{"formula": "Ho2ZnTiO6", "sg": "P21/m", "xc": "r2SCAN", "remark": "without LO-TO splitting", "highest phonon wavenumber at q = 0 (without LO–TO splitting) [cm⁻¹]": 720}
{"formula": "PbTa₂S₄", "sg": "No. 166", "xc": "vdW-DF-cx", "net magnetic moment μ [μ_B/atom]": 0.00}
{"formula": "Na₂Sr(CO₃)₂", "sg": "No. 146", "xc": "r2SCAN, of the electrons alone, at long wavelengths", "index of refraction (n)": 1.552, "birefringence δ": 0.163}
{"formula": "Ga₃Si₅P₂", "sg": "No. 119", "xc": "r2SCAN", "theoretical band gap [eV]": 0.00}
{"formula": "Li2(BF4)(BH4)", "sg": "I-42d", "xc": "r2SCAN", "enthalpy of formation [eV per atom]": -1.76}
{"formula": "TlZnMoO₄(OH)", "sg": "No. 14", "xc": "r2SCAN+rVV10", "mass density [g/cm3]": 5.36, "ΔE vs. competing phases [meV/atom]": 68, "crystal binding energy relative to isolated atoms [eV per atom]": 4.59}
{"formula": "TlLaS₂", "sg": "No. 166", "xc": "r2SCAN+rVV10", "enthalpy of formation [eV per atom]": -1.74}
{"formula": "CaBe₂N₂", "sg": "No. 140", "xc": "r2SCAN", "electronic dielectric constant used for the polaron calculation": 4.77, "static dielectric constant used in the polaron calculation": 14.0}
{"formula": "LiPdBe₂", "sg": "No. 123", "xc": "r2SCAN", "enthalpy of formation [eV per atom]": -0.17}
{"formula": "LiIO2F2", "sg": "Pnna", "xc": "r2SCAN", "net magnetic moment μ [μ_B/atom]": 0.00}
{"formula": "AcTc₂Ru₂Ge₂", "sg": "No. 65", "xc": "isotropic Eliashberg theory in PBEsol", "superconducting transition temperature from isotropic Eliashberg theory [K]": 0.0}
{"formula": "ReTcB₄", "sg": "No. 187", "xc": "r2SCAN", "cell volume per atom [A^3/atom]": 9.0}
{"formula": "K2(HTeO3)2·H2O", "sg": "P21", "xc": "r2SCAN, at 0 K, by one route", "P_sp [μC cm⁻²]": 57.2}
{"formula": "Ti₂NbP₂H₂", "sg": "No. 166", "xc": "r2SCAN", "cell volume per atom [A^3/atom]": 12.1}
{"formula": "PbMg(CO₃)₂", "sg": "No. 148", "case": "temperature: 300", "xc": "Boltzmann equation in PET-OMat, on a structure that the potential relaxed and DFT didn't", "average κ_L at 300 K (MLIP, BTE) [W/m-K]": 1.94, "lattice thermal conductivity along the most conductive direction at 300 K from the Boltzmann transport equation with a machine-learned potential [W/m-K]": 1.94, "lattice thermal conductivity along the least conductive direction at 300 K (BTE, machine-learned potential) [W/m-K]": 1.93, "ratio of largest to smallest principal lattice thermal conductivity at 300 K from the phonon Boltzmann equation with a machine-learnt potential": 1.01, "MLIP-BTE average κ_lat at 300 K with no isotope scattering [W/m-K]": 1.94, "mean frequency-normalised phonon linewidth at 300 K from MLIP-based Boltzmann transport [%]": 4.3}
{"formula": "LiLuO2", "sg": "P-421m", "xc": "r2SCAN", "mass density [g/cm3]": 7.79, "crystal binding energy relative to isolated atoms [eV per atom]": 6.05}